DFT (PBEsol) run on chalcopyrite CuBS2, Pt at the Cu position, 1 in 8 (remark: doubtful) finished: total spin magnetic moment of the cell = 0.024 μB, maximum local spin moment = 0.008 μB